Formula; Space group; System; Functional; Strain normal to the (0001) plane [%]
trigonal Hf2NbO6; P-3m1; -1.5% (0001) biaxial strain; r²SCAN; 1.960
Zn4InGaO7; P63/mmc; +1.2% biaxial strain in the (0001) plane; PBE; -1.018